Simulation summary

(110)-oriented cubic Sc6Co8Ir8Si7 surface [Fm-3m] by r2SCAN => surface energy 2.07 J/m^2